First-principles data

With DFT-HSE06, we obtain for Y2Ag2Te3Se (space group Cm) (remark: doubtful: it includes the strain energy of another functional's geometry) an E_mix (ref. YAgSe2 and YAgTe2, both P-421m) of 6.821 meV per atom.
With mTASK, we obtain for Sb2Se2Te (space group R-3m) (uniaxial strain ε = -2% along [0001]) a calculated band-gap energy of 0.6 eV.
Calculations on CdVPd2 (space group P4/mmm) (at the lattice parameters of MgVPd2) with optB86b-vdW yield an electronic DOS in a window of about ±0.2 eV centered on the Fermi energy of 0.772 states/eV per atom and an average electron speed at the Fermi level of 3.770 10⁵ m/s.
With DFT-HSE06, we obtain for barium orthogermanate (Ba2GeO4) (space group I4/mmm) (uniaxial strain ε = +1% along [001]) a calculated smallest valence-to-conduction band gap at the same k-point of 4.558 eV, an elastic strain energy of 0.530 meV per atom and a uniaxial tensile stress (negative in compression) of 1.125 GPa.
Calculations on Al3Au4Zn (space group P4/mmm) with rSCAN yield an electronic DOS in a window of about ±0.2 eV centered on the Fermi energy of 0.229 states/eV per atom.
With DD-RSH-CAM, we obtain for InAl5P6 (space group C222) (at the lattice parameters of InAl5As6) a calculated smallest valence-to-conduction band gap at the same k-point of 2.669 eV.
Calculations on w-boron arsenide with mBJ yield a calculated band-gap energy of 1.7 eV. Measurements on BAs (F-43m) find a band gap of 1.8 eV (approximate value).
Calculations on CdZn3S3Te (space group P3m1) (under 2 GPa) with DFT-r2SCAN yield a calculated smallest valence-to-conduction band gap at the same k-point of 0.701 eV.